We ran DFT-r2SCAN on Ru4AlSi3 (space group I4/mmm) and found that its mass density is 8.59 g/cm3, its E_hull (compound itself excluded from the hull) is 5 meV atom⁻¹, its crystal binding energy relative to isolated atoms is 6.08 eV atom⁻¹ and its DOS(E_F) is 0.17 per eV per atom. We ran r2SCAN+U on triclinic Fe8O16Ti3 (space group No. 2) and found that its mass density is 4.59 g/cm3 and its E_hull (compound itself excluded from the hull) is 124 meV atom⁻¹. We ran r2SCAN+rVV10 on monoclinic MoO3Sn (space group No. 7) and found that its mass density is 6.57 g/cm3, its E_hull (compound itself excluded from the hull) is 32 meV atom⁻¹, its crystal binding energy relative to isolated atoms is 5.45 eV atom⁻¹ and its DOS(E_F) is 0.13 per eV per atom. When trigonal FeSe2 (space group No. 164) is calculated with r2SCAN+rVV10, the mass density is 6.08 g/cm3, the E_hull (compound itself excluded from the hull) is 90 meV atom⁻¹, the crystal binding energy relative to isolated atoms is 3.69 eV atom⁻¹ and the DOS(E_F) is 0.62 per eV per atom. In the lab, FeSe2 (ferroselite, Pnnm) shows a density of 7.134 g/cm³ (298 K, X-ray cell volume). When monoclinic Fe10MgO24V6 (space group No. 12) is calculated with DFT-r2SCAN, the mass density is 4.86 g/cm3, the E_hull (compound itself excluded from the hull) is 23 meV atom⁻¹, the crystal binding energy relative to isolated atoms is 5.61 eV atom⁻¹ and the DOS(E_F) is 0.28 per eV per atom. We ran DFT-r2SCAN on triclinic AlBaNaO6W (space group No. 1) and found that its mass density is 5.71 g/cm3, its E_hull (compound itself excluded from the hull) is 62 meV atom⁻¹ and its crystal binding energy relative to isolated atoms is 5.96 eV atom⁻¹. We ran r2SCAN+rVV10 on orthorhombic AgCu2Se2 (space group No. 51) and found that its mass density is 7.00 g/cm3, its crystal binding energy relative to isolated atoms is 3.49 eV atom⁻¹ and its DOS(E_F) is 0.448 per eV per atom. When rhombohedral AlS3Ti (space group No. 155) is calculated with r2SCAN+rVV10, the mass density is 3.20 g/cm3, the E_hull (compound itself excluded from the hull) is 104 meV atom⁻¹, the crystal binding energy relative to isolated atoms is 4.94 eV atom⁻¹ and the DOS(E_F) is 0.37 per eV per atom. We ran DFT-r2SCAN on orthorhombic Al3GeMn (space group No. 63) and found that its mass density is 4.36 g/cm3, its E_hull (compound itself excluded from the hull) is 119 meV atom⁻¹, its crystal binding energy relative to isolated atoms is 3.64 eV atom⁻¹ and its DOS(E_F) is 0.43 per eV per atom. When trigonal O2Pb (space group No. 164) is calculated with vdW-DF-cx, the mass density is 8.92 g/cm3 and the E_hull (compound itself excluded from the hull) is 115 meV atom⁻¹. When O2Pb (plattnerite, P42/mnm) is measured, the density is 9.6 g/cm³. We ran DFT-r2SCAN on monoclinic Ba3Ca2O5 (space group No. 8) and found that its mass density is 5.18 g/cm3, its E_hull (compound itself excluded from the hull) is 94 meV atom⁻¹ and its crystal binding energy relative to isolated atoms is 5.30 eV atom⁻¹. When La4O5 (space group P-3m1) is calculated with DFT-r2SCAN, the mass density is 6.43 g/cm3, the E_hull (compound itself excluded from the hull) is 13 meV atom⁻¹, the crystal binding energy relative to isolated atoms is 6.72 eV atom⁻¹ and the DOS(E_F) is 0.07 per eV per atom. When orthorhombic Fe2O6W (space group No. 36) is calculated with r2SCAN+U, the mass density is 5.00 g/cm3 and the E_hull (compound itself excluded from the hull) is 95 meV atom⁻¹. When monoclinic BiLiO2 (space group No. 9) is calculated with optB86b-vdW, the mass density is 7.02 g/cm3. We ran r2SCAN+U on monoclinic La2MnO6Sr (space group No. 11) and found that its mass density is 6.33 g/cm3 and its E_hull (compound itself excluded from the hull) is 47 meV atom⁻¹. When monoclinic CaGeMn2N4 (space group No. 7) is calculated with DFT-r2SCAN, the mass density is 4.57 g/cm3, the E_hull (compound itself excluded from the hull) is 160 meV atom⁻¹ and the crystal binding energy relative to isolated atoms is 4.48 eV atom⁻¹. We ran DFT-r2SCAN on orthorhombic Ba3P4Ru2 (space group No. 39) and found that its mass density is 5.20 g/cm3, its E_hull (compound itself excluded from the hull) is 24 meV atom⁻¹, its crystal binding energy relative to isolated atoms is 4.71 eV atom⁻¹ and its DOS(E_F) is 0.20 per eV per atom. When tetragonal As2SeZn4 (space group No. 115) is calculated with r2SCAN+rVV10, the mass density is 5.65 g/cm3, the E_hull (compound itself excluded from the hull) is 12 meV atom⁻¹ and the crystal binding energy relative to isolated atoms is 2.59 eV atom⁻¹. When monoclinic Al2MoO6 (space group No. 14) is calculated with DFT-r2SCAN, the mass density is 4.34 g/cm3 and the crystal binding energy relative to isolated atoms is 6.06 eV atom⁻¹. When Co2ZrGe (space group Fm-3m) is calculated with DFT-r2SCAN, the mass density is 8.51 g/cm3, the E_hull (compound itself excluded from the hull) is 87 meV atom⁻¹, the crystal binding energy relative to isolated atoms is 5.18 eV atom⁻¹ and the DOS(E_F) is 0.18 per eV per atom. We ran r2SCAN+rVV10 on trigonal Bi3W (space group No. 164) and found that its mass density is 11.10 g/cm3, its E_hull (compound itself excluded from the hull) is 63 meV atom⁻¹, its crystal binding energy relative to isolated atoms is 3.95 eV atom⁻¹ and its DOS(E_F) is 0.24 per eV per atom. We ran r2SCAN+U on monoclinic FeLiMnO3 (space group No. 8) and found that its mass density is 3.93 g/cm3. When monoclinic BiO4Y (space group No. 14) is calculated with DFT-r2SCAN, the mass density is 7.00 g/cm3, the E_hull (compound itself excluded from the hull) is 45 meV atom⁻¹ and the crystal binding energy relative to isolated atoms is 5.12 eV atom⁻¹. We ran DFT-r2SCAN on tetragonal CoCrFeMnN4 (space group No. 82) and found that its mass density is 5.43 g/cm3, its E_hull (compound itself excluded from the hull) is 74 meV atom⁻¹, its crystal binding energy relative to isolated atoms is 4.76 eV atom⁻¹ and its DOS(E_F) is 0.32 per eV per atom.